## Cd2Zn3S4Se (100) surface (space group I-4m2, No. 119), 7.9 Å slab
r²SCAN results
ionization potential: 6.08 eV

## HfTi3Ge2Si6 (space group C2, No. 5), aluminum at the germanium position (10-fold site), sublattice concentration 1/6
r²SCAN results
substitution energy: 0.05 eV

## Ir4Ru5 (space group I4/mmm, No. 139)
PET-OMat-S (machine-learned potential) results
energy of formation: -0.01 eV per atom

## SrAuAl4Ge2 (space group R-3m)
GGA-PBEsol results
density of states within about 0.4 eV of the Fermi level: 0.201 states/eV per atom

## Sr2AuCu3As4 (space group P-4m2, No. 115)
BEEF-vdW results
density of states within about 0.4 eV of the Fermi level: 0.349 states/eV per atom

## Ni6In2SnSb (space group Pmm2, No. 25)
HSE results
density of states within about 0.4 eV of the Fermi level: 0.390 states/eV per atom

## AmCl3 (americium trichloride) (space group P6_3/m, No. 176), (0001) surface plane, 6.2 Å slab
r²SCAN results
largest spin moment on one atom: 6.149 μB

## Au2CuAg3In8 (space group P1, No. 1)
HSE results
remark: doubtful: it includes the strain energy of another functional's geometry
energy of formation: -0.10 eV per atom

## SrCu3Si2 (space group P6_3/mmc, No. 194)
GGA-PBEsol results
lowest optical phonon at the zone centre (negative if imaginary): 60.18 cm⁻¹

## YMn2Al2C (space group P4/mmm, No. 123), germanium at the carbon position, sublattice concentration 1/4
HSE results
density of states within about 0.4 eV of the Fermi level: 0.343 states/eV per atom
spin polarisation near the Fermi level: -4.26 %
net spin moment of the cell: 23.63 μB
largest spin moment on one atom: 3.504 μB

## delafossite PdCoO2 (space group R-3m), (11-20) surface, 5.6 Å film
GGA-PBEsol results
surface energy: 1.73 J/m²

## Fe3Si (space group Fm-3m), Ir substituting for Si, 1 in 8
r²SCAN+rVV10 results
density of states within about 0.4 eV of the Fermi level: 0.726 states/eV per atom
spin polarisation near the Fermi level: -41.76 %
net spin moment of the cell: 55.25 μB
largest spin moment on one atom: 2.686 μB

## Zr2Ti3VC6 (space group P4/mmm, No. 123)
AM05 results
density of states within about 0.4 eV of the Fermi level: 0.285 states/eV per atom

## MoSeTe (space group Imm2), As substituting for Se (site 2 of 2), 1 in 8
DFT-LDA results
remark: doubtful: it includes the strain energy of another functional's geometry
substitution energy: 1.29 eV

## GdZnPO (11-20) surface (space group R-3m, No. 166), 7.8 Å slab
GGA-PBEsol results
theoretical band gap: 1.00 eV

## MgCdHg2Te4 (space group R3m), (11-20) surface, 11.5 Å film
HSE results
mean distance to the nearest neighbour: 2.782 Å
distance between the film's outermost nuclei: 9.725 Å
shortest distance between two atoms: 2.731 Å

## Y2Sc3AlN6 (space group Pm, No. 6), neutral vacant nitrogen site (site 5 of 6), supercell of 24 atoms
optB86b-vdW results
theoretical widest gap near the Fermi level: 0.283 eV
theoretical gap between filled and empty levels: 0.000 eV

## Sn2Ge5C (space group Pm, No. 6), neutral interstitial tin, vs. pure elements, 32 atoms/cell
GGA-PBEsol results
defect formation energy: 1.65 eV

## InHBr (space group C2/m), (001) surface, 13.4 Å film
GGA-PBEsol results
theoretical smallest direct gap: 2.370 eV

## EuZnSbF (101) surface (space group P4/nmm, No. 129), 7.7 Å slab
HSE results
electron affinity: 3.08 eV

## MgCdHgS3 (010) surface (space group Imm2, No. 44), 10.3 Å slab
HSE results
theoretical band gap: 2.36 eV

## Rh8Pt (space group I4/mmm), (100) surface, 8.1 Å film
r²SCAN+SOC results
work function: 4.38 eV

## CaNi2RuO6 (space group R3), In substituting for Ru, 1 in 4
PBEsol+DMFT results
largest lasting moment of a d shell in the paramagnet: 2.437 μB
largest instantaneous moment of a d shell: 2.742 μB

## ZnMoO4 (zinc molybdenum oxide) (space group C2/c, No. 15)
GGA-PBEsol results
onset of strong absorption (10 per μm): 3.034 eV
reflectance at 589 nm: 22.79 %
refractive index at 589 nm: 2.827
extinction coefficient at 589 nm: 0.000
refractive index at 193 nm: 2.136
extinction coefficient at 193 nm: 1.056

## Al2BP2As (11-20) surface (space group P3m1, No. 156), 9.2 Å slab
TM results
remark: doubtful: it includes the strain energy of another functional's geometry
surface energy: 0.89 J/m²

## Sr5Pb3O8 (space group Imm2, No. 44)
r²SCAN+rVV10 results
energy of formation: -2.38 eV per atom

## 2H-ScCuO2, iridium at the copper position, sublattice concentration 1/8
HSE results
theoretical gap between filled and empty levels: 1.530 eV
net spin moment of the cell: 2 μB

## CaInClBr2 (space group Cmcm), (100) surface, 8.5 Å film
SOGGA results
electron affinity: 2.85 eV

## Bi4S3OTe2 (space group C222, No. 21)
PBEsol+D3(BJ) results
density of states within about 0.4 eV of the Fermi level: 0.398 states/eV per atom

## IrSiTe (space group P2_1/c, No. 14)
WC results
remark: doubtful: it includes the strain energy of another functional's geometry
energy of formation: -0.51 eV per atom

## SnGeSe3 (space group P2_1/c, No. 14), neutral interstitial tin, supercell of 40 atoms
r²SCAN+rVV10 results
theoretical widest gap near the Fermi level: 0.498 eV
theoretical gap between filled and empty levels: 0.498 eV

## MgAu5As (space group P4/mmm, No. 123), silver at the gold position (10-fold site), sublattice concentration 1/20
r²SCAN results
density of states within about 0.4 eV of the Fermi level: 0.341 states/eV per atom